1. Ga3AsSb2 (space group P3m1), (11-20) surface, 6.3 Å film: PBEsol electron affinity (EA) 4.62 eV
2. ordered Mg0.5Zn0.5Cl2 (space group C2/m, No. 12), 2D form, 2 layers: PBEsol+D3 electron affinity (EA) 3.54 eV
3. Bi2SSeTe (space group R3m, No. 160), 2D form, 1 layer: RPBE+D3 (remark: doubtful) electron affinity (EA) 4.90 eV
4. InGaPAs (space group R3m, No. 160), (11-20) slab, 8.1 Å film: r2SCAN electron affinity (EA) 3.89 eV
5. cubic cadmium sulfide (space group F-43m, No. 216), (110) slab, 6.2 Å film: PBEsol electron affinity (EA) 4.12 eV [lab value: CdS (P63mc): electron affinity 4.5 eV (n-type)]
6. NaAgCl2 (space group P4/mmm, No. 123), (110) slab, 11.0 Å film: r2SCAN electron affinity (EA) 3.19 eV
7. zinc-blende indium antimonide (space group F-43m, No. 216), (110) slab, 4.6 Å film: PBEsol electron affinity (EA) 3.78 eV [lab value: electron affinity 4.59 eV (single crystal, (110) face, photoelectric threshold minus gap)]
8. Mg5Se2Te3 (space group C2/m), (100) surface, 18.3 Å film: r2SCAN electron affinity (EA) 3.68 eV
9. BaSnPCl, 2D form: PBE (remark: doubtful) electron affinity (EA) 3.67 eV
10. corundum-type gallium oxide, (0001) slab, 6.8 Å film: PBE electron affinity (EA) 4.23 eV [lab value: Ga2O3 (β): electron affinity 4 eV (bulk)]
11. GeSb2Te4 (space group R3m), sheet, 1 layer: r²SCAN+rVV10 (remark: doubtful) electron affinity (EA) 4.91 eV
12. Si3N4, (0001) film, about 7 Å thick, with P for the outermost N: PBE electron affinity (EA) 4.49 eV
13. ordered SnS0.5Se0.5 (space group Amm2, No. 38), 2D form, 4 layers: PBEsol (remark: doubtful) electron affinity (EA) 3.95 eV
14. GeO2 (germanium dioxide) (space group P43212, No. 96), (100) slab, 7.5 Å film: PBEsol electron affinity (EA) 5.05 eV
15. r-boron nitride, 2D form, 2 layers: HSE06 (remark: doubtful) electron affinity (EA) 0.97 eV [lab value: BN (cubic, F-43m): electron affinity -0.3 eV]
16. Hg2ZnTeS2 (space group Imm2, No. 44), (100) slab, 8.6 Å film: HSE06 electron affinity (EA) 4.04 eV
17. α-tin (space group Fd-3m, No. 227), (001) slab, 9.8 Å film, hydrogen-capped: PBE electron affinity (EA) 4.17 eV
18. Si3As3N (space group P63/m, No. 176), (0001) slab, 3.8 Å film: PBEsol electron affinity (EA) 3.69 eV
19. orthorhombic tridymite (silica) (space group C2221, No. 20), (110) slab, 4.4 Å film: HSE06@PBE electron affinity (EA) 2.43 eV [lab value: SiO2 (amorphous): electron affinity 0.9 eV (300 K, approximate)]
20. KCNS (space group Pbcm, No. 57), (010) slab, 9.9 Å film: PBEsol electron affinity (EA) 1.80 eV
21. CdZn4S3Te2 (space group R3m), (11-20) surface, 4.1 Å film: PBE electron affinity (EA) 3.26 eV
22. CsRbCu2O4 (space group Amm2), (010) surface, 12.7 Å film: rSCAN electron affinity (EA) 3.23 eV
23. CuPt-ordered InAlP2 (space group R3m), (11-20) surface, 4.0 Å film: LDA electron affinity (EA) 3.83 eV
24. TiS2 (titanium disulfide) (space group P63/mmc, No. 194), 2D form, 2 layers: rev-vdW-DF2 electron affinity (EA) 6.29 eV
25. InCu3O2 (space group P2), (100) surface, 4.5 Å film: PBEsol electron affinity (EA) 4.81 eV
26. HgTe (mercury telluride), (110) slab, about 12 Å thick: HSE06@PBE electron affinity (EA) 4.19 eV
27. zinc-blende Si0.5Ge0.5, (110) slab, 9.8 Å film, hydrogen-capped: PW91 electron affinity (EA) 3.49 eV
28. WSeTe, 2D form: PBEsol (remark: doubtful) electron affinity (EA) 3.33 eV
29. ordered Sn0.5Si0.5O2 (space group Cmmm, No. 65), (010) slab, 6.5 Å film: RPBE electron affinity (EA) 5.74 eV
30. ordered CdS0.5Se0.5 (space group R3m, No. 160), (11-20) slab, 4.3 Å film: PBE electron affinity (EA) 3.88 eV
31. La2Si3N4O3 (space group P-421m, No. 113), (100) slab, 3.9 Å film: PBEsol electron affinity (EA) 1.87 eV
32. MoSeTe (space group P-3m1, No. 164), 2D form, 1 layer: LDA (remark: doubtful) electron affinity (EA) 4.39 eV